Simulation summary

1. MgHgZnTe3 (P3m1), (11-20) surface, 9.0 Å film: GGA-PBE VBM depth below vacuum 5.26 eV